Computed values

| formula | case | method | remark | minimum bond distance r_min(Hf–Br) [Å] | largest bond length d(Hf–Br) [Å] | shortest Hf–O_surf bond distance [Å] | longest adsorbate–surface Hf–O bond [Å] | height h above the top non-H atom of the adsorbate-free slab [Å] |
|---|---|---|---|---|---|---|---|---|
| hydroxylated monoclinic HfO2 (-111) facet with 2.3 terminal OH and 2.3 μ-OH groups per nm² | Hf atom (in Br2Hf; bonded to 2 Br, and to 3 O of the surface) of the adsorbed product of the step O-H* + O-HfBr3* → (O)2HfBr2* + HBr (earlier: HfBr4 binds at O-H and loses Br as HBr), coverage 0.76 × 10¹⁴ cm⁻² | r2SCAN+rVV10 | the product may have lower forms | 2.50 | 2.72 | 1.88 | 2.13 | 0.5 |